formula, method, remark, result
P2/c ZnWO4(010) on Pm-3m Ca3SnO(100), r2SCAN+rVV10, -, work per unit area to separate the interface into two free surfaces 1.24 J m⁻²; shortest film–substrate distance 1.95 angstrom; interface dipole 2.09 eV
hexagonal Tb(10-11) on a hexagonal CdSe(10-10) substrate, r2SCAN+rVV10, this method failed a lab check: work of separation, work per unit area to separate the interface into two free surfaces 2.30 J m⁻²